ordered Hf0.4Ti0.6N in No. 12, point defect O(N) (site 1 of 3), 1 of 15 replaced; DFT-PBEsol; substitution energy -1.6 eV
platinum nickel silicide PtNiSi2 in No. 31, (100) surface, 5.2 Å thick layer; DFT-PBEsol; ⟨d_NN⟩ 2.288 Å; extent of the slab's atomic coordinates along the surface normal 3.388 Å; shortest interatomic contact 2.230 Å
ordered TiS1.5Se0.5 in No. 8, sheet, 1-layer; DFT-r2SCAN; CBM depth below vacuum 5.9 eV
ScAlN2 in Pna21; PBE0; computed largest energy gap near the Fermi level 5.066 eV; computed energy separation between the highest filled and lowest empty states 5.066 eV
Ge7C in No. 215; DFT-PBE; near-Fermi-level density of states (DOS, window half-width ≈ 0.4 eV) 0.129 states/eV per atom; shear modulus (VRH average) 48.07 GPa; E_VRH 118.0 GPa; highest phonon frequency at q = 0 for the cell used in the calculation 469.5 1/cm; enthalpy of mixing ΔH_mix with respect to pure Fd-3m carbon and Fd-3m germanium 304.7 meV atom⁻¹; ν (Hill average) 0.227
cadmium tin phosphide in No. 160; DFT-PBEsol; near-Fermi-level density of states (DOS, window half-width ≈ 0.4 eV) 0.163 states/eV per atom
MgPb intermetallic, (100) film, thickness ≈ 11 Å, indices referred to the ordered cell, Li substituted for the outermost Mg; WC; work function 3.4 eV
indium gallium aluminum arsenide InGa2Al2As5 in No. 8, (010) surface, 8.2 Å thick layer; LAK; VBM depth below vacuum 5.4 eV